Formula  Space group  System  Method  Remark  Result
Ca₃Ga₂P₄  C2/c  lead on the gallium site (Pb_Ga), 12.5% Pb  r²SCAN  -  net magnetic moment of the simulation cell (spin only) 1 μ_B; largest local spin magnetic moment μ_spin 0.118 μ_B
IrSn  P3̄m1  zirconium on the tin site (Zr_Sn), 1 in 18  r²SCAN  -  cell length a 3.994 Å; lattice parameter c 5.636 Å; average distance from the impurity site to the 6 nearest atoms 2.743 Å; ΔV/V (per-atom volumes) 0.244 %
Hf6AlN  R-3  -  PET-OMAD-S (machine-learned potential)  -  G_Hill 47.39 GPa; VRH-averaged elastic modulus E 125.5 GPa; C11 191.3 GPa; C12 87.30 GPa; C13 73.22 GPa; C33 224.6 GPa
Rb₂OsF₂Br₄  C2/m  oxygen on the fluorine site (O_F), 1 in 8  GGA-PBEsol  -  energy of substitution 1.18 eV
SrAl  Cmcm  neutral carbon interstitial (Cᵢ), 32-atom cell, Al-rich  r²SCAN+SOC  doubtful: it includes the strain energy of another functional's geometry  E_form 0.76 eV
HfNiGe  F4̄3m  neutral missing germanium atom (v_Ge), 24-atom cell, from the pure elements  r²SCAN  -  E_form 4.73 eV
Ba2In2O5  P4/mmm  -  BEEF-vdW  -  C11 130.7 GPa; C12 133.6 GPa; C13 49.45 GPa; C33 118.1 GPa
CoO  P63mc  (10-10) surface, 4.7 Å film  r²SCAN  not the ground state; doubtful: it includes the strain energy of another functional's geometry  surface energy per unit area 0.14 J/m^2
AgAuS  P2₁/m  neutral missing sulfur atom (v_S), 36-atom cell  GW (G₀W₀@r²SCAN)  -  calculated width of the largest electronic gap close to EF 1.001 eV; calculated ε(lowest unoccupied) − ε(highest occupied) 1.001 eV
Mg₂Hf₂Pt₃  R3m  -  DFT-LDA  -  DOS within ~0.4 eV of EF 0.419 states/eV per atom
ZrTiV₂N₄  R3̄m  phosphorus on the nitrogen site (P_N) (next to 3 Ti and 3 Zr), 12.5% P  HSE  -  DOS within ~0.4 eV of EF 0.353 states/eV per atom
Au₃Ag₃Ga  P6₃/m  (101̄1) facet, 7.6 Å film  GGA-PBEsol  -  surface energy per unit area 1.23 J/m^2
Ti₂MnCo₆As₆  R3̄  -  GGA-PBEsol  -  volume 14.1 Å³ per atom
CdI2  P-3m1  Te substituting for I (site 2 of 5), 1 in 30  r²SCAN+D3(BJ)  -  net magnetic moment of the simulation cell (spin only) 1 μ_B; largest local spin magnetic moment μ_spin 0.489 μ_B
Bi₂Se₂S  C2/m  -  HSE06+D3  -  volume 28.1 Å³ per atom
Mg₃Pd  P6₃/mmc  (112̄0) facet, 11.5 Å film  GGA-PBEsol  doubtful  DOS within ~0.2 eV of EF 0.528 states/eV per atom
Hf₃B₂Bi  P6₃/mmc  -  v2-sregTM  doubtful  DOS within ~0.4 eV of EF 0.405 states/eV per atom
Ba₂IrAl  R3m  -  PET-OMAD-S (machine-learned potential)  -  volume 36.7 Å³ per atom
Ba₄SeSTe₂  Pmm2  -  GGA-PBEsol  doubtful  me* 0.39 m0
Sc₄In₃AlN₈  Pm  neutral aluminum on the indium site (Al_In) (site 1 of 3), 32-atom cell, from the pure elements  r²SCAN  -  E_form -2.34 eV
Mg₂SeTe  R3m  -  HISS+SOC  -  calculated width of the largest electronic gap close to EF 2.683 eV; calculated ε(lowest unoccupied) − ε(highest occupied) 2.683 eV
6H-PbI2  P3m1  sheet, 2 layers  rev-vdW-DF2  -  ionization energy 6.44 eV
fluorite-type CoSi₂  -  antimony on the cobalt site (Sb_Co), 1 in 8  HSE  -  DOS within ~0.4 eV of EF 0.158 states/eV per atom
Ti₃IrO  I4/mcm  iron on the iridium site (Fe_Ir), 1 in 8  r²SCAN  -  energy of substitution 2.28 eV